We ran r²SCAN+rVV10 on Sc₁₀O₆Se₉ [P1̄] and found that its cell volume per atom is 17.8 A^3/atom.
When As₂Te₂Se [P2₁] is calculated with r²SCAN+rVV10, the cell volume per atom is 29.2 A^3/atom.